First-principles data

ZrCo2Zn (space group No. 123) was studied in r2SCAN, where its density of states within about 0.4 eV of the Fermi level equals 0.299 states/eV per atom. BaEu3Ti4O10 (space group No. 139) was studied in r2SCAN, where its density of states within about 0.4 eV of the Fermi level equals 0.921 states/eV per atom, its spin polarisation near the Fermi level equals 70.41 %, its largest spin moment on one atom equals 6.786 μB and its energy of mixing from Ba2Ti2O5 and Eu2Ti2O5 in the P4/mmm structure equals 30.13 meV/atom. The neutral Ga_i defect in Hf10Ga6C (space group No. 162) (34-atom cell) was studied in PBEsol, where its density of states within about 0.4 eV of the Fermi level equals 0.693 states/eV per atom. Sb substituting for Nb in NiAs-type NbS (space group P63/mmc) (1 in 24) was studied in GFN1-xTB (tight binding), where its density of states within about 0.4 eV of the Fermi level equals 1.774 states/eV per atom. The Cs_Ba defect in Ba2Pd4CuSn3 (space group No. 115) (1 in 8) was studied in HISS, where its density of states within about 0.4 eV of the Fermi level equals 0.444 states/eV per atom. Within optB88-vdW, Sr6AgCu (space group No. 163) is found to have a density of states within about 0.4 eV of the Fermi level of 0.861 states/eV per atom. The neutral Te_P defect in La4GePTe2 (space group No. 10) (32-atom cell) was studied in HSE06, where its density of states within about 0.4 eV of the Fermi level equals 0.291 states/eV per atom. The Bi_Te defect in 1T-SiTe2 (space group No. 164) (1 in 36) was studied in optB88-vdW (remark: doubtful), where its density of states within about 0.4 eV of the Fermi level equals 0.442 states/eV per atom. The Cd_Zn defect in Ca2ZnGa4Al3 (space group No. 115) (1 in 4) was studied in HSE06, where its density of states within about 0.4 eV of the Fermi level equals 0.177 states/eV per atom. Within PBEsol, a neutral Ge-on-Fe antisite (site 1 of 3) in Fe12CoGe3 (space group Pm-3m) (32-atom cell) is found to have a density of states within about 0.4 eV of the Fermi level of 0.967 states/eV per atom, a spin polarisation near the Fermi level of -17.96 %, a net spin moment of the cell of 44.79 μB and a largest spin moment on one atom of 2.520 μB. The Sb_Sn defect in Rh3Sn (space group No. 221) (1 in 8) was studied in optB88-vdW, where its density of states within about 0.4 eV of the Fermi level equals 1.076 states/eV per atom. Ga3S4 (space group No. 141) was studied in r2SCAN, where its density of states within about 0.4 eV of the Fermi level equals 0.263 states/eV per atom. Within r2SCAN, the Ti_Sc defect (next to 2 Hf, 9 Sc and 1 Zr) in Sc8Hf2Zr (space group No. 2) (1 in 24) is found to have a density of states within about 0.4 eV of the Fermi level of 1.454 states/eV per atom. Within r2SCAN, a Bi-for-Al substitution (site 4 of 7) in monoclinic Al4 Mo1 (space group Cm, No. 8) (1 in 24) is found to have a density of states within about 0.4 eV of the Fermi level of 0.185 states/eV per atom. Within PBEsol, the Ta_Sr defect in Sr2MnCu3Ge4 (space group No. 21) (1 in 6) is found to have a density of states within about 0.4 eV of the Fermi level of 0.423 states/eV per atom, a spin polarisation near the Fermi level of 4.54 % and a largest spin moment on one atom of 3.280 μB. Ta2NbC3 (space group P-3m1) was studied in PBEsol, where its density of states within about 0.4 eV of the Fermi level equals 0.310 states/eV per atom.